Within RPBE//rev-vdW-DF2, OH adsorbed on Mo(321) precovered with 2.4 (Cp) per nm² (1.67 nm² cell) (remark: the same calculation in rev-vdW-DF2 missed its lab check on clean surfaces; the layer rearranges into a lower form than its reference; the clean surface's cell may differ in width) is found to have a ΔE_ads relative to the clean surface (positive = weaker adsorption) of 0.28 eV.